| Formula | Symmetry | Theory | Mean electron mass [m_e] |
|---|---|---|---|
| trigonal TlLiO2 | No. 156 | WC | 0.29 |